r2SCAN-D4/SMD//B3LYP-D4 with no outer waters predicts that the aqueous complexation of [Ni(C2H8N2)(H2O)4]²⁺ by C2H8N2 yielding [Ni(C2H8N2)2(H2O)2]²⁺ + 2 H2O (ligand, in any protonation state: ethylenediamine) (remark: the same calculation in ωB97M-V/SMD missed its lab check; the method's mean absolute error on like measurements is 8.8 log units) has a log10 K_assoc at T = 25 °C of 12.2.
r2SCAN-D4/SMD//B3LYP-D4 with 12 explicit outer waters gives the aqueous equilibrium [HfCl2(H2O)5]²⁺ + Cl⁻ ⇌ [HfCl3(H2O)5]⁺ (remark: the same calculation in ωB97M-V/SMD missed its lab check; the method's mean absolute error on like measurements is 1.9 log units) a log10 K_assoc at T = 25 °C of -7.4.
ωB97M-V/SMD//B3LYP-D4 with 12 explicit outer waters gives the reaction [Fe(CN)2(H2O)4]⁺ + CN⁻ ⇌ [Fe(CN)3(H2O)3] + H2O in water (ligand, in any protonation state: cyanide) (remark: this method missed its lab check; the method's mean absolute error on like measurements is 1.8 log units) a log10 K_assoc at T = 25 °C of 11.0 and a standard molar Gibbs energy of reaction at 25 °C of -63.0 kJ/mol.
LC-ωPBE-D3(BJ)/SMD//B3LYP-D4 with no outer waters predicts that the displacement of H2O from [PtCl3(H2O)]⁻ by Cl⁻ to form [PtCl4]²⁻ in water (remark: the same calculation in ωB97M-V/SMD missed its lab check; the method's mean absolute error on like measurements is 8.8 log units) has a log10 K_assoc at T = 25 °C of 6.6.
PBE0-D3(BJ)/SMD//B3LYP-D4 with 12 explicit outer waters gives the anation of [Fe(H2O)6]³⁺ by C2H2N3⁻ in aqueous medium to yield [Fe(C2H3N3)(OH)(H2O)4]²⁺ and H2O (ligand, in any protonation state: 1,2,3-triazole) (remark: the same calculation in ωB97M-V/SMD missed its lab check; the method's mean absolute error on like measurements is 2.2 log units) a log10 K_assoc at T = 25 °C of 6.3.
LC-ωPBE-D3(BJ)/SMD//B3LYP-D4 with no outer waters gives the reaction [Pd(H2O)4]²⁺ + C2H3O2⁻ ⇌ [Pd(C2H3O2)(H2O)3]⁺ + H2O in aqueous solution (ligand, in any protonation state: acetate) (remark: the same calculation in ωB97M-V/SMD missed its lab check; the method's mean absolute error on like measurements is 8.8 log units) a log10 K_assoc at T = 25 °C of 14.8.
PBE0-D3(BJ)/SMD//B3LYP-D4 with no outer waters gives [Cu(NH2OH)(H2O)5]^2+ + NH2OH <=> [Cu(NH2OH)2(H2O)4]^2+ + H2O (aqueous) (ligand, in any protonation state: hydroxylamine) (remark: the same calculation in ωB97M-V/SMD missed its lab check; the method's mean absolute error on like measurements is 8.8 log units) a log10 K_assoc at T = 25 °C of 5.0.
ωB97M-V/SMD//B3LYP-D4 with no outer waters predicts that the binding of HPO4²⁻ to [Zn(H2O)6]²⁺ yielding [Zn(HPO4)(H2O)5] + H2O in aqueous solution (ligand, in any protonation state: phosphate) (remark: this method missed its lab check; the method's mean absolute error on like measurements is 8.1 log units) has a log10 K_assoc at T = 25 °C of 12.8 and a standard molar Gibbs energy of reaction at 25 °C of -72.8 kJ/mol.